Calculated properties

monoclinic Al6NiCoPt2 (Pm) | r2SCAN meta-GGA | average distance from Ni to its 11 nearest neighbors: 2.577 Å | average distance from Co to its 11 nearest neighbors: 2.564 Å